Simulation summary

According to r2SCAN, Mg(IO3)2 in No. 4 has a total magnetic moment per atom of 0.00 μB per atom.

At the r2SCAN+U level, SrMnTc2O6 in Pc shows a total magnetic moment per atom of 0.00 μB per atom.

According to HSE06, TlIO3 in No. 62 has a calculated band gap of 3.66 eV.

At the r2SCAN level, EuB2OF6 in No. 1 shows a D_calc of 4.51 g/cm³, an energy above the convex hull of competing phases of 37 meV/atom and a cohesive energy per atom of 5.59 eV per atom.

According to PBEsol+DMFT at 600 K with no U on the anions, paramagnetic, spinel Mn2CrO4 in No. 227 (double counting: following, kelvin: 600) has an energy gap from paramagnetic DMFT of 0.8 eV, a max. long-lived local moment m_z (DMFT, PM phase) of 4.7 μB and a maximum root-mean-square z component of the instantaneous local moment in DMFT of 4.74 μB.

According to DD-r2SCANH, Si3O4(OH)4 in No. 5 has a calculated band gap of 10.53 eV.

According to r2SCAN+rVV10, Ba3P2S8 in No. 164 has a total magnetic moment per atom of 0.00 μB per atom.

At the r2SCAN level, Li6Hg2S5 in No. 12 shows a K_0 of 16 GPa.

According to r2SCAN, LiCa2Zn in No. 51 has a formation enthalpy of -0.10 eV per atom.

At the r2SCAN+rVV10 level, CuFeCl6 in R3 shows a max. atomic moment of 3.95 μB, a net magnetization of 0.00 T and an energy gain of the FM state over the most stable alternative spin configuration of -5 meV per magnetic atom.

According to r2SCAN, GdZnSbO in No. 129 has a formation enthalpy of -1.84 eV per atom.

According to r2SCAN, CeNb4Ru5 in No. 83 has a D_calc of 10.11 g/cm³, an energy above the convex hull of competing phases of 129 meV/atom, a cohesive energy per atom of 6.34 eV per atom and a N(E_F) of 1.10 per eV per atom.